Computed values

Formula	Space group	Case	Method	Remark	Result
Pd2Se3	Pbcn	(010) surface, 9.8 Å film	r2SCAN	-	density of electronic states g(E) within roughly 0.2 eV on either side of the Fermi level 0.584 states/eV per atom
BIr6Sc2 (111) surface	Fm-3m	9.2 Å film	r2SCAN	-	density of electronic states g(E) within roughly 0.2 eV on either side of the Fermi level 0.825 states/eV per atom
HfRhAl	Pnma	(001) surface, 11.2 Å film	r2SCAN+SOC	-	density of electronic states g(E) within roughly 0.2 eV on either side of the Fermi level 0.516 states/eV per atom
AgCo2Cu (11-20) surface	R-3m	6.5 Å film	r2SCAN	-	density of electronic states g(E) within roughly 0.2 eV on either side of the Fermi level 0.587 states/eV per atom; spin polarization near the Fermi level -47.59 %; largest atomic spin magnetic moment 2.084 μ_B
RhSn2 (110) surface	Fm-3m	11.2 Å film	r2SCAN+SOC	doubtful	density of electronic states g(E) within roughly 0.2 eV on either side of the Fermi level 0.478 states/eV per atom
CuNiV2 (110) surface	P4/mmm	5.3 Å film	r2SCAN	-	density of electronic states g(E) within roughly 0.2 eV on either side of the Fermi level 1.171 states/eV per atom
AlCo2U2	P4/mbm	-	HSE06	-	density of electronic states g(E) within roughly 0.2 eV on either side of the Fermi level 0.609 states/eV per atom
IrO3 (11-20) surface	R-3c	7.2 Å film	PBEsol	-	density of electronic states g(E) within roughly 0.2 eV on either side of the Fermi level 0.488 states/eV per atom
IrMnTi4	-	(110)-oriented film, about 8 Å thick	r2SCAN	doubtful	density of electronic states g(E) within roughly 0.2 eV on either side of the Fermi level 0.838 states/eV per atom; spin polarization near the Fermi level -14.60 %; largest atomic spin magnetic moment 2.695 μ_B
Al4Cu3	R3m	-	PBEsol	-	density of electronic states g(E) within roughly 0.2 eV on either side of the Fermi level 0.343 states/eV per atom; Voigt–Reuss–Hill shear modulus 42.51 GPa; E_VRH 113.0 GPa; C11 159.7 GPa; C12 86.99 GPa; C13 79.79 GPa
Ag3RhZn4	P4/mmm	-	LDA	-	density of electronic states g(E) within roughly 0.2 eV on either side of the Fermi level 0.256 states/eV per atom
Al3Cu3Pt4	P3m1	-	r2SCAN	-	density of electronic states g(E) within roughly 0.2 eV on either side of the Fermi level 0.358 states/eV per atom
Rh2Sn (110) surface	Pnma	10.0 Å film	BEEF-vdW	-	density of electronic states g(E) within roughly 0.2 eV on either side of the Fermi level 0.913 states/eV per atom
FePt2Zn (110) surface	P4/mmm	5.9 Å film	rVV10+SOC	-	density of electronic states g(E) within roughly 0.2 eV on either side of the Fermi level 0.761 states/eV per atom; largest atomic spin magnetic moment 3.076 μ_B; maximum absolute site-resolved orbital moment m_orb 0.072 μ_B
InS2Te (11-20) surface	R-3m	5.7 Å film	r2SCAN+D3(BJ)-ATM	doubtful: the k-mesh, or the interpolation on it, may be too coarse	density of electronic states g(E) within roughly 0.2 eV on either side of the Fermi level 0.280 states/eV per atom
CaGa2Pt2	-	(100)-oriented film, about 8 Å thick (on the ordered crystal's own axes), with Ba for the outermost Ca	HSE06	-	density of electronic states g(E) within roughly 0.2 eV on either side of the Fermi level 0.380 states/eV per atom
Ag6Au5Sn (001) surface	Immm	6.1 Å film	PBEsol	doubtful	density of electronic states g(E) within roughly 0.2 eV on either side of the Fermi level 0.332 states/eV per atom
L12 TiIr3	Pm-3m	(111) surface, 8.9 Å film	LDA	-	density of electronic states g(E) within roughly 0.2 eV on either side of the Fermi level 1.183 states/eV per atom
Mg2RhSr (11-20) surface	R3m	4.6 Å film	r2SCAN	-	density of electronic states g(E) within roughly 0.2 eV on either side of the Fermi level 0.491 states/eV per atom
Au2BaGaGe (100) surface	P4/nmm	4.6 Å film	PBEsol	doubtful	density of electronic states g(E) within roughly 0.2 eV on either side of the Fermi level 0.504 states/eV per atom
Ca4ZnAl	P4/mmm	-	r2SCAN	-	density of electronic states g(E) within roughly 0.2 eV on either side of the Fermi level 0.696 states/eV per atom
B2Ti2W (100) surface	P4/mbm	6.0 Å film	TM	-	density of electronic states g(E) within roughly 0.2 eV on either side of the Fermi level 0.691 states/eV per atom
AlLa3Pd6Zn2	-	(10-10)-oriented film, about 10 Å thick (on the ordered crystal's own axes)	r2SCAN	-	density of electronic states g(E) within roughly 0.2 eV on either side of the Fermi level 0.542 states/eV per atom
AuCa2Ga	P4/mmm	-	mBEEF	-	density of electronic states g(E) within roughly 0.2 eV on either side of the Fermi level 0.531 states/eV per atom